{"formula": "C3F6", "sg": "P-1, no. 2", "xc": "r2SCAN+D4", "volume per atom [Å3/atom]": 12.3}
{"formula": "RhNiPt2Al4", "sg": "Imm2, no. 44", "case": "-2.4% uniaxial strain along [010]", "xc": "MACE-MPA-0 (machine-learned potential)", "remark": "doubtful: it relaxed to a cell whose proportions differ from the given one's by over 8%", "volume per atom [Å3/atom]": 13.7}